First-principles data

Compound & Symmetry & Functional & Energy to give off solid S [eV per atom] & Mass that the first step gives off as S [%] \\
\hline
K$_2$PdS$_2$ & No. 71 & r²SCAN & 1.61 & 12.9 \\